HSE06 run on N on Si's site with added H near the interface of nitrided SiO2 on 4H-SiC(11-20), 2.3 Å into the 4H-SiC from interface 1 (remark: one site in one model) finished: integrated spin density in charge state -2 = 0.00 μB